Calculated properties

At the DFT (PBE) level, an ultrathin sheet of Pb₂Sn₂Se₅S (remark: doubtful: it includes the strain energy of another functional's geometry) shows a ΔE_mix vs. isostructural 2D PbSnSe₃ and 2D PbSnS₃ of 2.167 meV atom⁻¹.